NiGeF4 (No. 31) was studied in PBEsol (remark: doubtful), where its directional harmonic mean hole mass ⟨1/mh*⟩⁻¹ equals 1.336 mₑ.
ZnY2GeN4 (No. 121) was studied in vdW-DF2, where its directional harmonic mean hole mass ⟨1/mh*⟩⁻¹ equals 2.074 mₑ, its Voigt–Reuss–Hill shear modulus equals 32.21 GPa, its Hill Young's modulus EH equals 87.14 GPa, its elastic constant C11 equals 130.1 GPa and its elastic constant C12 equals 80.86 GPa.
alpha-PbO (No. 129) (uniaxial strain ∥ [100]: -2%) was studied in LDA, where its directional harmonic mean hole mass ⟨1/mh*⟩⁻¹ equals 1.703 mₑ, its strain energy equals 0.234 meV/atom and its tension-positive uniaxial stress equals -0.198 GPa.
4H-GeC (-4.5% strain along [0001], no Poisson relaxation) was studied in LDA, where its directional harmonic mean hole mass ⟨1/mh*⟩⁻¹ equals 0.410 mₑ.
MgAg2HfSe4 (No. 82) was studied in r2SCAN+D3(BJ), where its directional harmonic mean hole mass ⟨1/mh*⟩⁻¹ equals 1.151 mₑ.
COSe (No. 160) was studied in rVV10, where its directional harmonic mean hole mass ⟨1/mh*⟩⁻¹ equals 2.158 mₑ.
Within r2SCAN+D4, Ga2SeS (No. 160) ((0001) in-plane biaxial strain of +1%) is found to have a directional harmonic mean hole mass ⟨1/mh*⟩⁻¹ of 0.403 mₑ, a strain energy of 1.390 meV/atom and an average in-plane stress (tensile positive) of 1.309 GPa.
NaZn2AlSe4 (No. 121) was studied in SG4, where its directional harmonic mean hole mass ⟨1/mh*⟩⁻¹ equals 0.360 mₑ, its Voigt–Reuss–Hill shear modulus equals 15.04 GPa, its Hill Young's modulus EH equals 41.05 GPa, its elastic constant C11 equals 69.79 GPa and its elastic constant C12 equals 42.53 GPa.
Within revTPSS, Pb3CdS4 (No. 123) (remark: doubtful: the gap is so narrow that the bands may be inverted) is found to have a directional harmonic mean hole mass ⟨1/mh*⟩⁻¹ of 0.110 mₑ.
Within rev-vdW-DF2, Hf2TeSe6 (No. 162) is found to have a directional harmonic mean hole mass ⟨1/mh*⟩⁻¹ of 0.426 mₑ.
Within PBEsol, LaYO2Te (No. 107) ((001) in-plane biaxial strain of -2.4%, no out-of-plane cell relaxation) is found to have a directional harmonic mean hole mass ⟨1/mh*⟩⁻¹ of 0.426 mₑ, a strain energy of 16.52 meV/atom and an average in-plane stress (tensile positive) of -5.788 GPa.
Within HSE06, KYbO2 (No. 166) (with the lattice vectors of RbYbO2) (remark: doubtful) is found to have a directional harmonic mean hole mass ⟨1/mh*⟩⁻¹ of 0.982 mₑ.
NaLaZr2O6 (No. 146) (uniaxial strain ∥ [1-100]: -2.25%) was studied in r2SCAN (remark: doubtful), where its directional harmonic mean hole mass ⟨1/mh*⟩⁻¹ equals 6.172 mₑ.
Within r2SCAN+D3(BJ), Mg2GeO4 (No. 227) (remark: doubtful) is found to have a directional harmonic mean hole mass ⟨1/mh*⟩⁻¹ of 0.953 mₑ.
KLiCdO2 (No. 12) was studied in PBEsol (remark: doubtful), where its directional harmonic mean hole mass ⟨1/mh*⟩⁻¹ equals 2.347 mₑ.
Within WC, Mg6Te5Se (No. 12) (uniaxial strain ∥ [010]: -1.2%) is found to have a directional harmonic mean hole mass ⟨1/mh*⟩⁻¹ of 0.325 mₑ, a strain energy of 0.972 meV/atom and a tension-positive uniaxial stress of -0.998 GPa.